[r2SCAN+rVV10] interfacial Zr in a coherent heterostructure of Cu(111) and two h-BN layers, solute coverage 1 atom per 0.66 nm², 1:1 coincidence cell, 0° rotation, BN strained 0.7% and 0.7% (remark: not checked against measurements; an idealized interface, with no sites tried inside the BN): ΔE_seg (free surface) for a solute moving from a bulk Cu substitutional site onto the Cu fracture surface, negative if bound = -0.42 eV
[r2SCAN] Pd at the coincidence interface of Cu(111) with Ta-terminated rock-salt TaN(111), one solute atom per 0.72 nm², matched at 13:9 surface cells, rotated by 13.9°, TaN strained by -2.3% and -2.3% (remark: not checked against measurements; an idealized interface, with no sites tried inside the TaN; the partner has distorted; the conductor would break within itself first): solute free-surface segregation energy, TaN fracture surface vs bulk Cu substitutional site (negative if favourable) = -0.72 eV
[r2SCAN] P at the coincidence interface of Cu(111) with Ti(0001), one solute atom per 0.66 nm², matched at 4:3 surface cells, rotated by 30°, Ti strained by -0.6% and -0.6% (remark: not checked against measurements; an idealized interface, with no sites tried inside the Ti; the conductor would break within itself first): ΔE_seg (free surface) for a solute moving from a bulk Cu substitutional site onto the Cu fracture surface, negative if bound = -1.02 eV
[r2SCAN] interfacial Ti in the Cu(111)/Al2O3(0001) coincidence interface (alpha polymorph of Al2O3, O-terminated), solute coverage 1 atom per 0.72 nm², 13:4 coincidence cell, 13.9° rotation, Al2O3 strained -4.2% and -4.2% (remark: not checked against measurements; an idealized interface, with no sites tried inside the Al2O3; a lower, rearranged form isn't counted; may depend strongly on the coverage; the host has moments that may be an artifact; the fracture surfaces are metastable; the conductor would break within itself first; the bare oxygen-rich face may have a lower form): ΔE_seg (free surface) for a solute moving from a bulk Cu substitutional site onto the Cu fracture surface, negative if bound = -0.69 eV
[r2SCAN] In segregated at the Σ7 (321)[-111] symmetric tilt grain boundary in fcc Cu, one impurity atom per 0.96 nm² (remark: not checked against measurements): solute energy at the fracture surface, left in place after cleavage, relative to substitutional solution in bulk Cu (negative = segregates) = -1.20 eV
[r2SCAN] Cu(111)/Si-terminated 3C-SiC(111) coincidence interface containing Hf, solute coverage 1 atom per 0.72 nm², 13:9 coincidence cell, 13.9° rotation, SiC strained -1.4% and -1.4% (remark: not checked against measurements; an idealized interface, with no sites tried inside the SiC; the conductor would break within itself first): ΔE_seg (free surface) for a solute moving from a bulk Cu substitutional site onto the Cu fracture surface, negative if bound = -0.25 eV